Calculated properties

According to RPBE//r²SCAN+rVV10, the reaction O-SiH(NMe2)2* + O3 → O-SiH(NMe2)(NMeCH2-OOOH)* (oxidant's insertion; following O-H* + SiH(NMe2)3 → O-SiH(NMe2)2* + HNMe2; the grafted Si is bonded to one O of the surface) on silanol-terminated SiO₂(101) in the α-cristobalite structure, αOH = 4.9 OH/nm² (single silanols only) (A = 1.63 nm² per surface cell) (remark: not checked against measurements; a higher saddle may lie on the way; one determinant describes ozone poorly; the saddle covers only a later part of the step; the saddle may be that of another motion) has an activation energy relative to the initial point of the path of 0.13 eV, an ETS relative to separated reactants of -0.54 eV, a reverse activation barrier Ea(rev) of 0.81 eV and an overall energy barrier (largest rise from any state to a later one) of 0.13 eV.
At the ωB97M-V//r²SCAN+rVV10 level, the reaction NH2* + benzotriazole → C6H4N3* + NH3 on amorphous Si3N4 with 4.3 NH2 and 4.3 NH per nm² (1.16 nm² cell) (remark: r2SCAN+rVV10 missed its lab check on barriers; its edge-sharing tetrahedra may be unusually reactive; one patch of a glass that a learned potential made; the saddle may be that of another motion; the slab has a lower form) shows an activation energy from the adsorbed state of 1.22 eV and an ETS relative to the separated reactants of 0.08 eV.
At the RPBE//r²SCAN+rVV10 level, the reaction SiHCl3(g) → SiHCl2* + Cl* (dissociative adsorption) at two top atoms that surface each other across a trough (bare Si and bare Si) on otherwise H-saturated Si(110) (A = 1.25 nm² per surface cell) (remark: r2SCAN+rVV10 missed its lab check on barriers) shows an activation barrier relative to the adsorbed state of 0.47 eV, an ETS relative to separated reactants of 0.63 eV, a reverse activation barrier Ea(rev) of 1.94 eV and an overall energy barrier (largest rise from any state to a later one) of 0.63 eV.
According to ωB97M-V//r²SCAN+rVV10, the ligand transfer F* + HCl → Cl* + HF, which hands Cl to a top Hf atom (originally bonded to 5 F and 3 O) on HfO₂(1̄11) (monoclinic, fluorinated surface, 18.3 F/nm²) (surface area of 1.31 nm² per cell) (remark: r2SCAN+rVV10 missed its lab check on barriers; no saddle was found; the ligand ends on another atom; the starting site has a lower form; the surface is metastable, as it has a lower form) has an activation barrier relative to the adsorbed state of 0.77 eV.